First-principles data

intermetallic TiW2 (#139) by r2SCAN → volume 15.9 Å³ per atom
VPt8 (I4/mmm) by AM05 → density of electronic states g(E) within roughly 0.4 eV on either side of the Fermi level 1.049 states/eV per atom
copper tin bromide (Cu2SnBr6) (#148), two-dimensional structure, 3-layer by HSE06+D3 → calculated E_gap 1.67 eV
ordered Mg0.2Hg0.4Zn0.4Te (#8), neutral Hg-on-Zn antisite defect (Hg_Zn) (site 1 of 2), 30-atom supercell by r2SCAN → average outward relaxation of the first-neighbor shell around the defect 0.153 Å, maximum displacement of a host atom from its unrelaxed position 0.190 Å
Ba2In2O5 (Ima2), Al substituting for In (4-fold site), 1 in 8 by MS-PBEl (remark: doubtful: it includes the strain energy of another functional's geometry) → substitution energy E_sub -3.89 eV
ordered Hf0.5Zr0.5S1.75Te0.25 (#6) by BEEF-vdW → density of electronic states g(E) within roughly 0.4 eV on either side of the Fermi level 0.159 states/eV per atom
intermetallic ScMo2Al4(101) surface (#139), thickness t = 16.5 Å by r2SCAN → density of electronic states g(E) within roughly 0.2 eV on either side of the Fermi level 0.446 states/eV per atom
intermetallic Hf2TiGa2(100) surface (#127), thickness t = 3.5 Å by HSE06 (remark: doubtful: it includes the strain energy of another functional's geometry) → γ_surf 2.23 J m-2
Ag5Al3 (C2/m), neutral Ag vacancy (site 2 of 3), 24-atom cell, Ag-rich by HSE06 (remark: doubtful: it includes the strain energy of another functional's geometry) → E_form 0.62 eV
CaRh2GaGe (I4mm), neutral Ca vacancy, 25-atom cell by r²SCAN+rVV10 → density of electronic states g(E) within roughly 0.4 eV on either side of the Fermi level 0.397 states/eV per atom
SrCu3 (R-3m), (11-20) surface, 4.2 Å film by PBEsol → calculated E_gap 0.00 eV
niobium zinc tin carbide (Nb4ZnSnC2) (#187), (11-20)-oriented surface, thickness t = 7.9 Å by HSE06 → work function Φ 3.69 eV
indium aluminum arsenide (In2AlAs3) (#5), (100)-oriented surface, thickness t = 6.3 Å by SOGGA → ionization potential (IP) 5.02 eV
Rh6Zn5B (Immm) by PBEsol → heat of formation -0.32 eV/atom
intermetallic BaCa3Ir (#166), Sr incorporated on the Ba sublattice (Sr_Ba), 1 of 7 replaced by HSE06 (remark: doubtful: it includes the strain energy of another functional's geometry) → substitution energy E_sub 0.02 eV
barium titanate (#12) by GAM → calculated smallest direct gap 3.788 eV [expt.: BaTiO3 (tetragonal, P4mm): smallest direct gap = 3.13 eV (single crystal, 298 K, from k^2 extrapolation, optical absorption edge)]
hafnium disilicide (#15), Ni incorporated on the Si sublattice (Ni_Si) (next to 6 Hf and 2 Si), 1 of 20 replaced by r²SCAN+rVV10 → substitution energy E_sub -0.19 eV
MnAsS4 (#12), two-dimensional structure, 2-layer by HSE06 → magnetic moment per atom 0.39 μB/atom
strontium platinum oxide (SrPtO3) (#148), (10-11)-oriented surface, thickness t = 9.2 Å by MS1 (remark: doubtful: it includes the strain energy of another functional's geometry) → γ_surf 1.12 J m-2
intermetallic Mo4Cr3 (#139) by r2SCAN → heat of formation 0.20 eV/atom
intermetallic Ti3Al7 (#2), In incorporated on the Al sublattice (In_Al) (site 3 of 4), 1 of 21 replaced by r2SCAN → substitution energy E_sub 0.73 eV
scandium indium selenide (ScInSe2) (#166), (11-20)-oriented surface, thickness t = 3.9 Å by TASK → calculated smallest direct gap 2.928 eV
Ti2VSn, (110) film, about 12 Å thick (on the ordered crystal's own axes), with Ge for the outermost Sn by PBEsol → density of electronic states g(E) within roughly 0.2 eV on either side of the Fermi level 1.031 states/eV per atom, spin polarisation near the Fermi level -20.86 %, maximum atom-resolved spin moment 1.225 μB
LiBaP (P63/mmc), (11-20) surface, 11.2 Å film by PBEsol+D3(BJ) → calculated smallest direct gap 0.678 eV
strontium rhodium palladium phosphide (SrRhPdP2) (#119), (100)-oriented surface, thickness t = 6.2 Å by HSE06 → work function Φ 3.69 eV
intermetallic Mg2YPt9 (#123), Ca incorporated on the Mg sublattice (Ca_Mg), 1 of 4 replaced by PBEsol → density of electronic states g(E) within roughly 0.4 eV on either side of the Fermi level 0.753 states/eV per atom
ordered ZnS0.5Te0.5 (#156), Sb incorporated on the Zn sublattice (Sb_Zn) (site 1 of 8), 1 of 24 replaced by PBEsol (remark: doubtful: the moment doesn't fit the electron count, so bands are partly filled on this k-mesh) → calculated maximum bandgap in the neighbourhood of the Fermi energy 0.403 eV, calculated energy gap between occupied and unoccupied states 0.000 eV [expt.: undoped ZnS0.5Te0.5 (alloy): band gap = 2.36 eV]
ordered Ge0.25Si0.75 (#115), P incorporated on the Si sublattice (P_Si) (site 3 of 4), 1 of 24 replaced by r2SCAN → calculated maximum bandgap in the neighbourhood of the Fermi energy 0.419 eV, calculated energy gap between occupied and unoccupied states 0.000 eV
La3GeS2(001) surface (#71), thickness t = 12.5 Å by HSE06 → density of electronic states g(E) within roughly 0.2 eV on either side of the Fermi level 0.291 states/eV per atom
Ti2Sn3SSe9 (#8) by SG4 (remark: doubtful: it includes the strain energy of another functional's geometry) → heat of formation -0.60 eV/atom
ordered In0.75Al0.25P0.75As0.25 (#8), neutral In vacancy (V_In) (site 2 of 2), 32-atom host supercell, chemical potentials taken from the elemental phases by SevenNet-l3i5 (machine-learned potential) (remark: doubtful: the cell, or its vacuum, may be too small for this result) → E_form 2.84 eV
ordered InP0.2As0.8(100) surface (#139), thickness t = 7.9 Å by HSE06 (remark: doubtful: it includes the strain energy of another functional's geometry) → γ_surf 0.50 J m-2